Calculated properties

Crystal  Symmetry  System  Theory  Calculated band gap [eV]
TaWS3Te  Cm  isolated sheet, layer count 2  rVV10  0.00
TiNbAl6  C2/m  -  r2SCAN  0.00